DFT results

monoclinic double perovskite strontium cobalt tungstate by r²SCAN+U → nearest neighbours (W–O) 1.92 Å, nearest neighbours (Co–O) 2.09 Å, nearest neighbours (Sr–O) 2.54 Å
Gd2HfO5 (Cmcm) by r²SCAN → nearest neighbours (Hf–O) 2.02 Å, nearest neighbours (Gd–O) 2.22 Å